Calculated properties

r2SCAN predicts that the (110) surface of CsLiPbSe2 in C2/m (8.6 Å film) has a calculated Eg of 2.37 eV.
PBEsol+D3(BJ) gives the (100) surface of SrAuP in Cmc21 (12.0 Å film) a calculated Eg of 0.46 eV.